Calculated properties

- bare MgO(100), surface Mg atom (bonded to 5 O, and to N of the adsorbate; 0.1 Å above the adsorbate-free surface's top heavy atom) beside intact adsorbed NH3, coverage 0.71 per nm²: HSE06 ΔSCF on r2SCAN+rVV10 geometries Mg 2p3/2 CLS relative to the substrate component 0.45 eV